First-principles data

The Si_Hf–La_Hf complex in hafnium oxide (Pca2_1, no. 29) (charge 0, spin 1/2, about C1 symmetry) was studied in r2SCAN on HSE06 geometries (remark: a lower, rearranged state exists; the electron may be partly the host's own), where its total net spin on hafnium atoms equals -0.02 electrons, its total net spin on lanthanum atoms equals 0.01 electrons, its total net spin on oxygen atoms equals 1.01 electrons and its total net spin on silicon atoms equals 0.00 electrons. The Ti_Hf–La_Hf complex in zircon-type hafnium silicate (charge +1, spin 1, about C1 symmetry) was studied in DD-PBE0 on HSE06 geometries, where its total net spin on hafnium atoms equals -0.04 electrons, its total net spin on lanthanum atoms equals 0.01 electrons, its total net spin on oxygen atoms equals 2.06 electrons, its total net spin on silicon atoms equals -0.02 electrons and its total net spin on titanium atoms equals -0.01 electrons. The Vac_O–Mg_Hf complex in HZO (Pc, no. 7) (polar orthorhombic phase, Hf and Zr in alternate (001) planes, charge +1, spin 1/2, on the O site with 2 Hf and 1 Zr at a mean 2.11 Å, about C1 symmetry) was studied in PBEsol on HSE06 geometries (remark: this charge is never the stable one), where its total net spin on hafnium atoms equals -0.01 electrons, its total net spin on magnesium atoms equals 0.00 electrons, its total net spin on oxygen atoms equals 1.03 electrons and its total net spin on zirconium atoms equals -0.02 electrons. Within DD-PBE0 on HSE06 geometries, the Mg_Si–Hf_Si complex in β-silicon nitride (P6_3/m, no. 176) (charge -1, spin 1/2, about Cs symmetry) is found to have a total net spin on hafnium atoms of -0.01 electrons, a total net spin on magnesium atoms of 0.00 electrons, a total net spin on nitrogen atoms of 1.00 electrons and a total net spin on silicon atoms of 0.01 electrons.